First-principles data

According to harmonic transition-state theory on rev-vdW-DF2, the reaction MoO2(C2H5)F* → MoO2F* + C2H5* on Mo(110) (remark: this method missed its lab check on barriers) has a base-10 logarithm of the forward reaction rate constant in s⁻¹ at 200 °C of 8.7, a base-10 logarithm of the forward reaction rate constant in s⁻¹ at 300 °C of 9.4, a base-10 logarithm of the forward reaction rate constant in s⁻¹ at 400 °C of 9.8 and a log10 of the reverse rate coefficient in s⁻¹ per surface site at 300 °C, for unit coverages of the reacting species of 4.6. At the harmonic transition-state theory on optB88-vdW//rev-vdW-DF2 level, ring-opening reaction of cyclo[C(CC)CCCCHCH]* to adsorbed CCHCHC(CC)CC over Ru(10-11) (remark: the same calculation in rev-vdW-DF2 missed its lab check on barriers) shows a base-10 logarithm of the forward reaction rate constant in s⁻¹ at 200 °C of 4.9, a base-10 logarithm of the forward reaction rate constant in s⁻¹ at 300 °C of 6.3, a base-10 logarithm of the forward reaction rate constant in s⁻¹ at 400 °C of 7.4 and a log10 kr (s⁻¹) for the reverse reaction at 300 °C of -0.3. At the harmonic transition-state theory on optB88-vdW//rev-vdW-DF2 level, the dissociation step *Ir(CO)2 → *Ir(CO) + *CO on the (110) facet of IrAl terminated by both Al and Ir (remark: the same calculation in rev-vdW-DF2 missed its lab check on barriers; an earlier saddle may be higher) shows a base-10 logarithm of the forward reaction rate constant in s⁻¹ at 200 °C of 5.9, a base-10 logarithm of the forward reaction rate constant in s⁻¹ at 300 °C of 7.1, a base-10 logarithm of the forward reaction rate constant in s⁻¹ at 400 °C of 7.9 and a log10 of the reverse rate coefficient in s⁻¹ per surface site at 300 °C, for unit coverages of the reacting species of 7.6. At the harmonic transition-state theory on optB88-vdW//rev-vdW-DF2 level, H–P bond cleavage in adsorbed PH on Rh(111), leaving H* and P* (remark: the same calculation in rev-vdW-DF2 missed its lab check on barriers; the saddle is mainly another motion than the bond's breaking) shows a base-10 logarithm of the forward reaction rate constant in s⁻¹ at 200 °C of 10.1, a base-10 logarithm of the forward reaction rate constant in s⁻¹ at 300 °C of 10.6, a base-10 logarithm of the forward reaction rate constant in s⁻¹ at 400 °C of 11.0 and a log10 of the reverse rate coefficient in s⁻¹ per surface site at 300 °C, for unit coverages of the reacting species of 5.4. According to harmonic transition-state theory on optB88-vdW//rev-vdW-DF2, the reaction Ir(C2H4)2(Cp)* → Ir(C2H4)(Cp)* + C2H4* on Ir(111) (remark: the same calculation in rev-vdW-DF2 missed its lab check on barriers; only an estimate, as no saddle converged) has a base-10 logarithm of the forward reaction rate constant in s⁻¹ at 200 °C of 3.5, a base-10 logarithm of the forward reaction rate constant in s⁻¹ at 300 °C of 5.6, a base-10 logarithm of the forward reaction rate constant in s⁻¹ at 400 °C of 7.1, a log10 of the reverse rate coefficient in s⁻¹ per surface site at 300 °C, for unit coverages of the reacting species of -15.7 and a log₁₀ of the surface reaction probability per collision from the gas phase at 300 °C of -3.3. At the harmonic transition-state theory on RPBE//rev-vdW-DF2 level, the conversion of MoNF* and H* to MoN* and HF* on the mixed Mo–N termination of β-Mo2N(001) (remark: the saddle is only one stage's, and another may be higher; DFT didn't follow the whole path) shows a log₁₀(k1/s⁻¹), forward step, per site with θ = 1 for each adsorbed reactant, T = 200 °C of -10.6, a log₁₀(k1/s⁻¹), forward step, per site with θ = 1 for each adsorbed reactant, T = 300 °C of -6.3, a log₁₀(k1/s⁻¹), forward step, per site with θ = 1 for each adsorbed reactant, T = 400 °C of -3.2 and a log10 of the reverse rate coefficient in s⁻¹ per surface site at 300 °C, for unit coverages of the reacting species of 13.1. According to harmonic transition-state theory on optB88-vdW//rev-vdW-DF2, CH2CHC* → CHCHC* + H* on the Si/Ti-terminated C54-TiSi2(131) surface (lattice parameters a < b < c) (remark: the same calculation in rev-vdW-DF2 missed its lab check on barriers; the barrier may be too low, as DFT didn't follow the whole path) has a base-10 logarithm of the forward reaction rate constant in s⁻¹ at 200 °C of 2.4, a base-10 logarithm of the forward reaction rate constant in s⁻¹ at 300 °C of 4.1, a base-10 logarithm of the forward reaction rate constant in s⁻¹ at 400 °C of 5.4 and a log10 of the reverse rate coefficient in s⁻¹ per surface site at 300 °C, for unit coverages of the reacting species of 5.8. At the harmonic transition-state theory on RPBE//rev-vdW-DF2 level, the dissociation step *CHCHC → *CHC + *CH on the (100) facet of CoSi terminated by both Co and Si shows a base-10 logarithm of the forward reaction rate constant in s⁻¹ at 200 °C of -5.1, a base-10 logarithm of the forward reaction rate constant in s⁻¹ at 300 °C of -1.9, a base-10 logarithm of the forward reaction rate constant in s⁻¹ at 400 °C of 0.5 and a log10 of the reverse rate coefficient in s⁻¹ per surface site at 300 °C, for unit coverages of the reacting species of 3.8. At the harmonic transition-state theory on rev-vdW-DF2 level, scission of surface-bound H2 to 2 surface-bound H atoms on the Ni/Si termination of NiSi(111) (remark: this method missed its lab check on barriers) shows a base-10 logarithm of the forward reaction rate constant in s⁻¹ at 200 °C of 7.8, a base-10 logarithm of the forward reaction rate constant in s⁻¹ at 300 °C of 8.0, a base-10 logarithm of the forward reaction rate constant in s⁻¹ at 400 °C of 8.2, a log10 of the reverse rate coefficient in s⁻¹ per surface site at 300 °C, for unit coverages of the reacting species of 2.0 and a log₁₀ of the surface reaction probability per collision from the gas phase at 300 °C of -2.9.